Calculated properties

[DFT-PBE] tantalum phosphide in P-6m2, no. 187, ε_biax = +2.4% in the (0001) plane: atomic volume = 16.4 Å³ per atom